Simulation summary

Crystal & Space group & System & Method & ω at 50% κph accumulation (100 nm grains) [cm^-1] & ω at 90% κph accumulation (100 nm grains) [cm^-1] \\
\hline
orthorhombic Ca2MgAsP & Cmc2_1, No. 36 & at 600 K & DFT (r2SCAN) & 69 & 177 \\
orthorhombic Ca3BCNCl2 & Pnma, No. 62 & at 600 K & DFT (r2SCAN) & 84 & 242 \\
LaTeCl & P4/nmm & at 300 K & r²SCAN+rVV10 & 76 & 183 \\
rhombohedral Ho6WO12 & R-3, No. 148 & at 600 K & DFT (r2SCAN) & 58 & 296 \\
Co2GeO4 & R-3m & at 300 K & r²SCAN+U & 116 & 234 \\
rooseveltite (bismuth orthoarsenate) & - & at 300 K & DFT (r2SCAN) & 56 & 363 \\
orthorhombic Ti2S & Pnnm, No. 58 & at 600 K & DFT (r2SCAN) & 122 & 211 \\
tetragonal Cd2OS & I-42d, No. 122 & at 300 K & DFT (r2SCAN) & 51 & 116 \\
monoclinic GeSeS & P2_1/c, No. 14 & at 600 K & r²SCAN+rVV10 & 38 & 125 \\
orthorhombic barium cuprate (BaCuO2) & Cmcm, No. 63 & at 300 K & DFT (r2SCAN) & 73 & 248 \\
trigonal In4Sb2S9 & P-3c1, No. 165 & at 300 K & DFT (r2SCAN) & 41 & 136 \\
GaNbO4 & P2/c & at 300 K & DFT (r2SCAN) & 113 & 321 \\